{"compound": "Al1 N1", "system": "substitutional calcium impurity at the aluminum site complexed with the hydrogen interstitial (Ca(Al)–H(i))", "method": "DFT (r2SCAN)", "metastable (0/−) level relative to the valence band maximum [eV]": 4.76, "metastable (−/2−) level relative to the valence band maximum [eV]": 2.34}
{"compound": "B-Ta2O5", "space_group": "C2/c", "system": "interstitial Pt", "method": "DD-RSH-CAM", "remark": "further charges may be stable", "(5+/4+) level relative to the valence band maximum [eV]": 0.86, "(5+/4+) level's depth below the conduction band minimum [eV]": 4.84, "(4+/2+) level relative to the valence band maximum [eV]": 3.02, "(4+/2+) level's depth below the conduction band minimum [eV]": 2.69, "(2+/0) level relative to the valence band maximum [eV]": 3.51, "(2+/0) level's depth below the conduction band minimum [eV]": 2.20}
{"compound": "Ni1 Pd2", "space_group": "I4/mmm", "system": "(103) face, Ni1 Pd2-terminated, with Ni1 Pd2 beneath", "method": "DFT (r2SCAN)", "m_loc of the uppermost Pd sites [μ_B]": 0.23, "m_loc of the uppermost Ni sites [μ_B]": 1.23}
{"compound": "Ga1 Sb1", "system": "phosphorus hopping between interstitial positions, +1 charge state", "method": "hybrid DFT (HSE06)", "E_mig for diffusion in three dimensions [eV]": 0.71}